First-principles data

Calculations on La on Zr's site next to Sr on Hf's site in HfZrO4 (space group Pc) (polar orthorhombic phase, Hf and Zr in alternate (001) planes, charge 0, spin 1/2, about C1 symmetry, nucleus: Zr with 8 O at 2.03 to 2.59 Å, 2.2 Å from the atom with the most spin) with HSE06 (remark: the defect's images may have set the spin's place; the isotropic part is numerically unsure by about 3 MHz; the isotropic part lacks core polarization) yield a principal ⁹¹Zr hyperfine value (smallest in size) of 11.4 MHz, a principal ⁹¹Zr hyperfine value (middle in size) of 12.5 MHz and a principal ⁹¹Zr hyperfine value (largest in size) of 14.2 MHz.